Calculated properties

Formula, Symmetry, Case, Functional, Remark, WF [eV], measured
rhombohedral V4Cr, No. 166, "(10-11) face, d_slab = 10.3 Å", PBEsol, -, 3.76, -
cubic VMo, No. 227, "(110) face, d_slab = 12.9 Å", r2SCAN+D3(BJ)-ATM, -, 4.70, -
TaSnSSe3, -, "Bi_Se (next to 1 Sn and 2 Ta) in a sheet, with 16.7% bismuth", HSE06, doubtful, 5.11, -
9R lithium metal, No. 166, "(0001) face, d_slab = 7.4 Å", vdW-DF, -, 2.77, "Li (Im-3m): work function 2.93 eV (polycrystal, field emission)"